LaPdBi2 in P4/nmm, (101) surface, 8.4 Å film
functional: r²SCAN
calculated band gap: 0.00 eV

Hf4Se7S in Pm
functional: HSE06+D3(BJ)
calculated band gap: 0.83 eV